Computed values

DFT-r2SCAN gives Pt₂P₂HS₂Cl [Pc] a calculated least direct gap of 2.26 eV.
DFT-HSE06 gives SnS₂ [Fd3̄m] a volume of 23.6 Å³/atom.
optB86b-vdW predicts that KAuBiBr [C2/m] has an energy of formation of -0.66 eV/atom.
Boltzmann equation in PET-OMat, on a structure that the potential relaxed and DFT didn't gives PbCoSiO₄ [P6₃] (temperature: 300) a mean lattice thermal conductivity at 300 K by the Boltzmann equation in a learned potential of 0.59 W/(m K), a lattice thermal conductivity in its best direction at 300 K by the Boltzmann equation in a learned potential of 0.68 W/(m K), a lattice thermal conductivity in its worst direction at 300 K by the Boltzmann equation in a learned potential of 0.54 W/(m K), a ratio of the best direction's lattice thermal conductivity to the worst's at 300 K by the Boltzmann equation in a learned potential of 1.25, a mean lattice thermal conductivity with one isotope of each element at 300 K by the Boltzmann equation in a learned potential of 0.59 W/(m K) and a mean width of the phonons, as a share of their frequency, at 300 K by the Boltzmann equation in a learned potential of 7.79 %.
DFT-PBEsol gives TiMoSi₄ [P4/mmm] a volume of 13.6 Å³/atom.
strained cells' levels (r2SCAN, without spin-orbit coupling) predicts that BiGeTe₃ [Cmc2₁] (temperature: 900, bands: hse06, carriers: holes, doping: 19) has a holes' deformation potential of 4.2 eV.
DFT-HSE06 predicts that Zn₃In₈Sn₃N₁₄ [P2₁] has a calculated least direct gap of 0.96 eV.
Meep, on r2SCAN+rVV10 with the gap of HSE06 gives HgIn₂Se₃Br₂ [C2] a wire grid's extinction ratio at 193 nm of 36.7 dB and a wire grid's transmittance at 193 nm of 26 %.
DFT-r2SCAN predicts that La₈Ge₁₀Si₈O₁₃ [P3̄m1] has a density of 5.20 g/cm³, an energy above competing phases of 78 meV/atom and a cohesive energy of 5.71 eV/atom.
optB86b-vdW gives Li2YAg2Te4 [P-3m1] a volume of 26.0 Å³/atom.
DD-r2SCANH with spin-orbit coupling predicts that Zn(OH)₂·H₂O [R3] has an excess of the least direct gap over the band gap by DD-r2SCANH of 0.00 eV.
a photodiode's simulation (drift-diffusion from r2SCAN and HSE06, with an input set by hand) gives LuYGaSbO₇ [C2/c] (wavelength: 248, thickness: 2000, diameter: 50, bias: 3, gap: HSE06, bands: semilocal, hole mobility: 2.5) (remark: with an input set by hand) a photodiode bandwidth of 3.82 GHz, a quantum efficiency at 248 nm of 99 %, a bandwidth-efficiency product of 3.78 GHz and a saturation current density of 378.2 A/cm².
r2SCAN+DMFT at 600 K with no U on the anions, paramagnetic, from the conductivity under 0.5 eV predicts that LaTiN2 [Pnma] (double counting: following, bands: r2scan, kelvin: 600, wavelength: 5000) has a plasma energy of the conductivity under 0.5 eV by DMFT of 3.23 eV.
DFT-r2SCAN gives the (101) surface of Rb6Sn2O7 [P21] an ionization energy of 3.90 eV.
DFT-r2SCAN gives the (312) surface of ZnBe4Se5 [I-4] a surface energy of 0.52 J/m2.
DFT-HSE06 gives Ba₃Al₂Sb₄ [C2/m] a calculated least direct gap of 0.72 eV, a density of 4.81 g/cm³ and an energy above competing phases of 45 meV/atom.